Task: estimate the DFT-LDA result for Cr2FeGaN [P4/mmm] (+1.2% biaxial strain in the (001) plane).
Answer: volume 10.4 Å³/atom